First-principles data

1. La6Zn5Al (#65): r²SCAN electrons per atom (filled shells, Al 3p) 2.1, band centre from the Fermi level (filled shells, Al 3p) -1.38 eV